Calculated properties

compound; symmetry; functional; result
Mg4VO5; C2/m; r²SCAN+rVV10; "electrons' distance to the next band at their edge 1.04 eV; holes' least distance to the next band, among the states near their edge 0.00 eV; hole mass in the lightest direction 3.17 mₑ; distance from the holes' edge to the other spin's 0.00 eV; holes' distance to the next band at their edge 0.07 eV"
GaSiO3; C2/c, No. 15; r²SCAN+rVV10; "electrons' distance to the next band at their edge 0.99 eV; holes' least distance to the next band, among the states near their edge 0.09 eV; hole mass in the lightest direction 2.27 mₑ; hole mass in the heaviest direction 10.25 mₑ; distance from the holes' edge to the other spin's 0.00 eV; holes' distance to the next band at their edge 1.26 eV"
ordered CuGaSe0.5S1.5; C2, No. 5; r2SCAN; "electrons' distance to the next band at their edge 1.22 eV; holes' least distance to the next band, among the states near their edge 0.07 eV; hole mass in the lightest direction 0.43 mₑ; hole mass in the heaviest direction 1.70 mₑ; distance from the holes' edge to the other spin's 0.00 eV; holes' distance to the next band at their edge 0.12 eV"
ordered CaCd0.5Zn0.5S2; I-42m, No. 121; r2SCAN; "electrons' distance to the next band at their edge 1.07 eV; holes' least distance to the next band, among the states near their edge 0.00 eV; hole mass in the lightest direction 2.21 mₑ; hole mass in the heaviest direction 3.39 mₑ; distance from the holes' edge to the other spin's 0.00 eV; holes' distance to the next band at their edge 0.00 eV"